First-principles data

RuRh (space group P-3m1) by DFT-PBEsol => formation energy 0.0 eV per atom
Ba2SnBiO6 (space group Fm-3m) by MACE-MPA-0 (machine-learned potential) => formation energy -2.1 eV per atom
Ag3Pt2Sc3 (space group P31m, no. 157) by DFT-PBEsol => density of states within about 0.4 eV of the Fermi level 0.587 states/eV per atom
SnC2N4 (space group Pn-3m, no. 224) by DFT-r2SCAN => onset of strong absorption (10 per μm) 5.267 eV, reflectance at 589 nm 4.774 %, refractive index at 589 nm 1.559, extinction coefficient at 589 nm 0.000, refractive index at 193 nm 1.521, extinction coefficient at 193 nm 0.942
Ca4GeSe5 (space group I4, no. 79) by DFT-PBEsol (remark: doubtful) => electron effective mass 0.41 electron masses
Zr3O4 (space group Fmmm) by v2-sregTM => computed band gap 0.0 eV
MoNb5 (space group Cmmm, no. 65), (010) surface plane, d_slab = 6.8 Å by PBEsol+DMFT => largest lasting moment of a d shell in the paramagnet 0.157 μB, largest instantaneous moment of a d shell 1.778 μB, mass enhancement of the quasiparticles 1.119
Ir4CuAl5 (space group P4/mmm), Au substituting for Cu, 1 in 4 by DFT-r2SCAN => substitution energy 0.2 eV
Ta4HfSi3 (space group I4/mcm, no. 140), (101) surface plane, d_slab = 6.8 Å by optB88-vdW => density of states within about 0.2 eV of the Fermi level 0.719 states/eV per atom
CuNiCa2 (space group R3m, no. 160), (11-20) surface plane, d_slab = 8.1 Å by DFT-r2SCAN => density of states within about 0.2 eV of the Fermi level 0.694 states/eV per atom
Rh3Cr (space group Pm-3m, no. 221) by PBEsol+SOC => density of states within about 0.2 eV of the Fermi level 0.924 states/eV per atom, largest spin moment on one atom 1.718 μB, largest orbital moment on one atom, in size 0.020 μB
Bi2AuPtBa (space group P21/m, no. 11) by DFT-PBEsol => volume 27 Å³ per atom
Zn3AuNi (space group P21/m, no. 11), (010) surface plane, d_slab = 3.7 Å by DFT-PBEsol => work function 3.9 eV
SnSc2MgO6 (space group P-3m1, no. 164), (10-10) surface plane, d_slab = 11.6 Å by DFT-HSE06 => surface energy 0.7 J/m²
ordered W0.75Mo0.25Si2 (space group P4/mmm, no. 123), neutral Mo on the W site (Mo_W) (site 2 of 2), supercell of 48 atoms by DFT-HSE06 => density of states within about 0.4 eV of the Fermi level 0.067 states/eV per atom
ordered Sn0.3Ge0.6Si0.1 (space group Cm, no. 8), Pb replacing Sn (Pb_Sn) (site 1 of 3), on 1 of 9 sublattice sites by SOGGA (remark: doubtful: it includes the strain energy of another functional's geometry) => substitution energy 0.7 eV
Sc3GeN2 (space group P63/mmc, no. 194), C replacing N (C_N), on 1 of 12 sublattice sites by SCAN+rVV10 => density of states within about 0.4 eV of the Fermi level 0.212 states/eV per atom
Ta3W2Mo2 (space group P-1), (100) surface, 8.1 Å film by rev-vdW-DF2 => work function 4.3 eV
Ru2USi2 (space group I4/mmm, no. 139), (100) surface plane, d_slab = 4.1 Å by DFT-PBEsol (remark: not the ground state) => mean distance to the nearest neighbour 2.488 Å, distance between the film's outermost nuclei 2.632 Å, shortest distance between two atoms 2.375 Å
La8GeSe4S3 (space group R-3m) by DFT-HSE06 => density of states within about 0.4 eV of the Fermi level 0.396 states/eV per atom
La2IrPd (space group P21/m) by DFT-PBEsol => density of states within about 0.2 eV of the Fermi level 0.563 states/eV per atom
Al2Pt4Ru (space group I4mm, no. 107) by r²SCAN+SOC => density of states within about 0.4 eV of the Fermi level 0.743 states/eV per atom
ordered Cs0.4Li0.6Br (space group C2/m, no. 12), (010) surface plane, d_slab = 6.5 Å by DFT-PBEsol => surface energy 0.2 J/m²
BiRu3Ti2Sb (space group Cm, no. 8) by PET-OMAD-S+D3(BJ) (machine-learned potential) => volume 16 Å³ per atom